Simulation summary

We ran PET-MAD on the (100) surface of Sc3ZrO (space group Cm) and found that its MLIP molecular adsorption energy of NH3 (MLIP-relaxed structures) is -0.76 eV.
When the (100) surface of Ti3SnO (space group Pm-3m) is calculated with PET-MAD, the MLIP molecular adsorption energy of NH3 (MLIP-relaxed structures) is -0.76 eV.